First-principles data

With r²SCAN, we obtain for Li$_2$Hg$_2$O$_3$ (Cmcm) a magnetic moment per atom of 0.00 μB/atom.
With r2SCAN+rVV10, we obtain for ordered Hg$_{0.2}$Zn$_{0.8}$S (I$\bar{4}$) a calculated density of 5.06 g/cm^3, an energy above the lowest-energy combination of other phases of 13 meV per atom and a cohesive energy E$_c$ of 3.10 eV atom⁻¹.
Calculations on Na$_2$Pd$_2$O$_3$ (P$\bar{1}$) (compare: mixture) with BEEF-vdW against the same mixture yield a reaction energy for formation from competing phases with the BEEF-vdW functional of 37 meV per atom.
With r²SCAN, we obtain for MnFe$_2$Ni$_4$Sb$_4$ (P$\bar{4}$2m) a magnetic moment per atom of 1.00 μB/atom.
With GGA-PBEsol, we obtain for LiRhSe2 (R3m) a calculated density of 5.72 g/cm^3.
With r²SCAN, we obtain for zinc disulfate (P$\bar{1}$) a calculated density of 3.03 g/cm^3, an energy above the lowest-energy combination of other phases of -52 meV per atom and a cohesive energy E$_c$ of 4.17 eV atom⁻¹.
Calculations on Ni$_6$Ge$_2$P (P$\bar{6}$2m) with GGA-PBEsol yield a calculated density of 8.59 g/cm^3 and a density of states at the Fermi level of 0.22 per eV per atom.
With r2SCAN+rVV10, we obtain for potassium dichloroargentate (P6$_3$mc) a calculated density of 3.63 g/cm^3, an energy above the lowest-energy combination of other phases of 42 meV per atom and a cohesive energy E$_c$ of 3.12 eV atom⁻¹.
Calculations on Y$_3$Ni$_2$Zn$_2$Si$_4$ (C2/m) with r²SCAN yield a calculated density of 5.63 g/cm^3, an energy above the lowest-energy combination of other phases of 39 meV per atom, a cohesive energy E$_c$ of 4.69 eV atom⁻¹ and a density of states at the Fermi level of 0.26 per eV per atom.
Calculations on NiPt$_2$Zn (I4/mmm) with r²SCAN yield an average volume per atom of 13.7 Å³ per atom.
With r²SCAN, we obtain for YIn (P4/mmm) a calculated density of 6.42 g/cm^3, an energy above the lowest-energy combination of other phases of 8 meV per atom, a cohesive energy E$_c$ of 3.87 eV atom⁻¹ and a density of states at the Fermi level of 0.53 per eV per atom.
With r2SCAN+rVV10, we obtain for PbPdBr$_6$ (R$\bar{3}$) a heat of formation of -0.54 eV atom⁻¹.